Calculated properties

monoclinic ZrO2 [P21/c], C on O's site next to Ga on Zr's site, charge +3, at a 3-fold site of O, C1 symmetry, atom: the defect's C, with 2 O and 1 Ga as neighbours by DFT (r2SCAN) -> on-site force constant (stiffest axis, with all other atoms held) 64.6 eV/Å², on-site force constant (middle axis, with all other atoms held) 60.7 eV/Å², on-site force constant (softest axis, with all other atoms held) 10.2 eV/Å²
bixbyite In2O3, silicon–oxygen defect pair (Si_In–O_i), charge -1, C1 symmetry, atom: the defect's Si, with 4 O as neighbours by DFT (r2SCAN) (remark: further local modes may be missing) -> on-site force constant (stiffest axis, with all other atoms held) 45.9 eV/Å², on-site force constant (middle axis, with all other atoms held) 40.1 eV/Å², on-site force constant (softest axis, with all other atoms held) 36.5 eV/Å²